According to PET-OMat-S (machine-learned potential), Cd3AuBa (I4mm, no. 107) has a cell volume per atom of 28 Å^3/atom.
According to vdW-DF, Ga3P2Bi (P3m1, no. 156) has a cell volume per atom of 27 Å^3/atom.
At the BEEF-vdW level, Ga4In2PSb5 (P3m1) shows a cell volume per atom of 31 Å^3/atom.
According to DFT-LDA, boron monoselenide (BSe) (R-3m, no. 166) (-0.8% (0001) biaxial strain) (remark: doubtful: the cell may not be fully relaxed) has a cell volume per atom of 15 Å^3/atom.
At the r2SCAN+D3(BJ) level, ordered Bi2Se0.5Te2.5 (C2/m, no. 12) shows a cell volume per atom of 34 Å^3/atom.
At the MACE-MPA-0 (machine-learned potential) level, ordered Cd0.2Mg0.6Zn0.2S0.4Te0.6 (Cm, no. 8) (-1.6% (001) biaxial strain) shows a cell volume per atom of 29 Å^3/atom.
According to DFT-LDA, Sc2SiGeSe6 (R3) (-1.5% biaxial strain in the (0001) plane) has a cell volume per atom of 23 Å^3/atom.
According to r2SCAN+D3(BJ), WTaS2Se2 (P-6m2) has a cell volume per atom of 20 Å^3/atom.
At the BLYP level, ScAsS3 (R3c, no. 161) shows a cell volume per atom of 26 Å^3/atom.
According to HSE, SnNbSr2O6 (I4/m, no. 87) has a cell volume per atom of 14 Å^3/atom.
At the HSE level, Li8PoTe3 (Pm-3m, no. 221) shows a cell volume per atom of 23 Å^3/atom.
According to PET-OMAD-S (machine-learned potential), LaCaAsSe (R3m, no. 160) has a cell volume per atom of 28 Å^3/atom.